Crystal & Space group & System & Theory & Remark & Result \\
\hline
B$_{2}$LaRu$_{3}$ & P6/mmm, no. 191 & - & r2SCAN meta-GGA & - & plasma energy (a) 4.2 eV; plasma energy (c) 5.2 eV \\
C40 TiSi2 & P6222 & at 600 K & r2SCAN meta-GGA & metallic, and in good metals electrons carry most of the heat; by r2SCAN, their part is 54 W/(m K) at 300 K; the lattice part leaves out scattering by electrons, so may be too high & lattice thermal conductivity 9.8 W/(m K); isotopically pure lattice thermal conductivity 10 W/(m K); lattice thermal conductivity in 100 nm grains 7.5 W/(m K); lattice thermal diffusivity 3.4 mm²/s; isochoric heat capacity 2.85 MJ/(m³ K); heat capacity weighted anharmonic linewidth percent of frequency 0.86 \\
MoS$_{2}$Se$_{4}$W$_{2}$ & P3m1, no. 156 & - & r2SCAN+rVV10 & has imaginary modes & most imaginary phonon frequency -9 cm-1; highest phonon frequency 426 cm-1 \\
alpha-Cl$_{2}$Mg & - & - & r2SCAN+rVV10 and r2SCAN & - & strongest infrared line 254 cm-1; strongest infrared line's intensity 548 km/mol; total infrared intensity 680 km/mol; highest polar longitudinal frequency 401 cm-1 \\